β-Si3N4 (P63/m), Fe on Si's site, charge 0, spin 2, about Cs symmetry, nucleus: Si with 4 N at 1.71 to 1.74 Å, 3.08 Å from the atom with the most spin, mean of 6 alike | DD-PBE0 on HSE06 geometries (remark: the ground state is unsure) | N↑ − N↓ in the atom's Voronoi cell: 0.013 electrons
c-silicon, complex formed by substitutional Zn and substitutional N (ZnSi–NSi), charge 0, spin 1/2, about Cs symmetry, nucleus: Si with 3 Si at 2.33 to 2.36 Å and 1 Zn at 2.39 Å, 3.87 Å from the atom with the most spin | HSE06 hybrid DFT | N↑ − N↓ in the atom's Voronoi cell: 0.005 electrons | integrated s spin density inside the atomic PAW sphere: -0.001 electrons | d-orbital spin population in the atom's PAW sphere: 0.002 electrons
4H-SiC (P63mc), F on C's site, 4H polytype, charge +2, spin 1/2, on the quasi-cubic site of C, about Cs symmetry, nucleus: Si with 4 C at 1.88 to 1.89 Å, 3.14 Å from the atom with the most spin | DD-PBE0 on HSE06 geometries (remark: this charge is never the stable one) | N↑ − N↓ in the atom's Voronoi cell: 0.018 electrons
monoclinic hafnia (P21/c), complex formed by interstitial H and a N-on-O substitution (H_{i}–N_{O}), charge -1, spin 1/2, on the O site with 3 Hf at a mean 2.08 Å, about C1 symmetry, nucleus: Hf with 7 O at 2.02 to 2.26 Å, 3.31 Å from the atom with the most spin | DD-PBE0 on HSE06 geometries (remark: this charge is never the stable one) | N↑ − N↓ in the atom's Voronoi cell: 0.075 electrons
monoclinic zirconium dioxide (P21/c), O self-interstitial (O_{i}), charge -1, spin 1/2, about C1 symmetry, nucleus: Zr with 7 O at 2.06 to 2.29 Å, 3.19 Å from the atom with the most spin | r2SCAN on HSE06 geometries (remark: this charge is never the stable one) | N↑ − N↓ in the atom's Voronoi cell: -0.006 electrons
monoclinic IGZO (InGaZnO4) (P2/m), complex formed by interstitial F and a Sn-on-Ga substitution (F_{i}–Sn_{Ga}), Ga and Zn ordered in rows, charge +1, spin 1/2, about Cs symmetry, nucleus: F with 2 Zn at 1.95 Å and 1 Sn at 2.07 Å, part of the defect, 2.29 Å from the atom with the most spin | r2SCAN on HSE06 geometries | N↑ − N↓ in the atom's Voronoi cell: 0.024 electrons
anatase titanium dioxide, Y-on-Ti substitution (YTi), charge +1, spin 1, about D2d symmetry, nucleus: Y with 6 O at 2.14 to 2.33 Å, part of the defect, 2.33 Å from the atom with the most spin | DD-PBE0 on HSE06 geometries (remark: a lower, rearranged state exists) | N↑ − N↓ in the atom's Voronoi cell: -0.003 electrons
sinoite (disilicon dinitride oxide), complex formed by interstitial H and an O antisite on the N site (H_{i}–O_{N}), charge -1, spin 1/2, about C1 symmetry, nucleus: Si with 1 O at 1.63 Å and 3 N at 1.73 Å, 4.99 Å from the atom with the most spin | r2SCAN on HSE06 geometries (remark: this charge is never the stable one) | N↑ − N↓ in the atom's Voronoi cell: 0.010 electrons
alpha-quartz silica (P3221), complex formed by a Mg-on-Si substitution and an As-on-Si substitution (MgSi–AsSi), charge 0, spin 1/2, about C1 symmetry, nucleus: Si with 4 O at 1.61 to 1.63 Å, 3.77 Å from the atom with the most spin | HSE06 hybrid DFT (remark: HSE06, which gave the structure, may spread the hole too far) | N↑ − N↓ in the atom's Voronoi cell: 0.001 electrons | integrated s spin density inside the atomic PAW sphere: -0.002 electrons | local p-channel spin population (PAW-sphere projection): -0.002 electrons | d-orbital spin population in the atom's PAW sphere: 0.003 electrons
zinc-blende gallium phosphide (F-43m), Ga self-interstitial (Ga_{i}), charge +2, spin 1/2, about Td symmetry, nucleus: P with 5 Ga at 2.41 to 2.46 Å, 2.41 Å from the atom with the most spin, mean of 4 alike | DD-PBE0 on HSE06 geometries | N↑ − N↓ in the atom's Voronoi cell: 0.040 electrons